Q: What does r²SCAN give for an interstitial H atom close to the interface between SiO$_2$ and 4H-SiC(11-20) (z = 1.8 Å into a-SiO$_2$ (z = 0 at interface 1), nearest bonded atoms 1 O at q = +1 and 1 O at q = -1) (remark: one site in one model; a metastable level in HSE06; its rebonding leaves an atom further out short of a bond; the defect moves or rebonds away from this site; the H stays a proton, with its electrons on the stack's own atoms; its depth differs with its charge; the same calculation in HSE06 missed its lab check)?
A: The thermodynamic transition level ε(+1/0) relative to the 4H-SiC valence band maximum is 1.67 eV.